First-principles data

Formula & Space group & Theory & Result \\
\hline
pyrite-type MgSe$_2$ & - & rev-vdW-DF2 & shear modulus (Hill average) 31.16 GPa; Young's modulus (Hill average) 78.25 GPa; elastic constant C11 96.32 GPa; elastic constant C12 31.92 GPa; elastic constant C44 30.49 GPa \\
ordered Cd$_{0.6}$Hg$_{0.4}$S & Imm2 & GGA-PBEsol & shear modulus (Hill average) 16.85 GPa; Young's modulus (Hill average) 46.28 GPa; Poisson's ratio (Hill average) 0.373; longitudinal speed of sound in a polycrystal 3.746 km/s; transverse speed of sound in a polycrystal 1.683 km/s \\